Computed values

Task: estimate the PET-MAD-S 1.6 (machine-learned potential) result for tetragonal IrLaYSr₂ in P4/mmm, no. 123.
Answer: bulk modulus 34 GPa

Task: estimate the r2SCAN meta-GGA result for stannite-type SnHgCu₂Te₄ (+0.75% (001) biaxial strain).
Answer: strain normal to the (001) plane -0.910 %